Computed values

## tetragonal Co1 Mg2 Sc2 (101) surface (I4/mmm, tetragonal), 12.3-Å-thick slab
GGA-PBEsol results
work function: 3.08 eV

## hexagonal Ir1 Mg3 Y3 Zn2 (P-62m, hexagonal)
PET-MAD-S 1.6 (machine-learned potential) results
volume: 22.0 Å³/atom

## hexagonal Al3 Cu1 Y2 (P6$_3$/mmc, hexagonal)
r2SCAN+D3(BJ)-ATM results
energy of formation: -0.51 eV/atom

## orthorhombic Co3 Ga2 Ge2 (100) surface (Immm, orthorhombic), 7.8-Å-thick slab
HSE results
work function: 4.68 eV

## tetragonal Ag4 Sb1 Sn1 (110) surface (P4/mmm, tetragonal), 10.5-Å-thick slab
GGA-PBEsol results
mean distance to the nearest neighbour: 2.843 Å
distance between the film's outermost nuclei: 8.105 Å
shortest distance between two atoms: 2.825 Å

## Sc6FeSe2 (P-62m), (10-10) surface, 6.3 Å film
LDA results
remark: doubtful: it includes the strain energy of another functional's geometry
surface energy: 0.96 J/m2

## MnCo5 (P4/mmm), (110) surface, 10.3 Å film
GGA-PBEsol results
remark: doubtful
mean distance to the nearest neighbour: 2.408 Å
distance between the film's outermost nuclei: 8.962 Å
shortest distance between two atoms: 2.381 Å

## hexagonal Ta$_2$N (P-31m, trigonal), $\mathrm{Se_{N}}$ (site 2 of 2), 1 out of 9
LDA results
remark: doubtful: it includes the strain energy of another functional's geometry
substitution energy: 5.96 eV